* Cs3RbSn4Sb4 in Cm, #8: HSE06 calculated electronic band gap 0.53 eV
* ordered Hf0.5Ti0.5V3 in P21/m, #11, 2:2 superlattice: HISS calculated electronic band gap 0.00 eV
* PbSe2 (lead diselenide) in Pnnm, #58: r2SCANh calculated electronic band gap 1.07 eV
* CsRbMgCdSb2 in Pm, #6, 2:2 superlattice: EV93 calculated electronic band gap 0.46 eV
* Ag8InSbBi2 in P-4m2, #115, 2:2 superlattice: HSE06 calculated electronic band gap 0.00 eV
* ReTe2 (rhenium ditelluride) in P63/mmc, #194: LDA (VWN) calculated electronic band gap 0.00 eV
* AgPN2 in I-42d, #122: TASK calculated electronic band gap 2.91 eV
* Rh3Mg2In in P4/mmm, #123: rev-vdW-DF2 calculated electronic band gap 0.00 eV
* AgPtB in P-3m1, #164, 4:4 superlattice: AM05 calculated electronic band gap 0.00 eV
* BaAuSi in P-6m2, #187: HSE06 calculated electronic band gap 0.00 eV
* SbTeSe in C2/m, #12: B1WC calculated electronic band gap 1.04 eV
* MgAl2Se4 in I-4: v2-sregTM calculated electronic band gap 3.14 eV
* Li4ReWS6 in R-3, #148, 1:1 superlattice: r2SCAN calculated electronic band gap 0.00 eV
* VSi2 (vanadium disilicide) in I4/mmm, #139: r2SCAN calculated electronic band gap 0.00 eV; vs measured: VSi2 (P6222): band gap 0 eV (a metal, no gap)
* A-neodymium oxide: HSE06 (remark: doubtful) calculated electronic band gap 4.58 eV; vs measured: band gap 4.4 eV
* YBiIn2O6 in P-6m2, #187, 2:2 superlattice: HSE06 calculated electronic band gap 2.24 eV